DFT results

B diffusion along the Σ17 (530)[001] symmetric tilt grain boundary in bcc W | RPBE (remark: the same calculation in r2SCAN missed its lab check) | ΔE for moving the solute from its most stable bulk W site to the segregation site (negative = downhill) -3.60 eV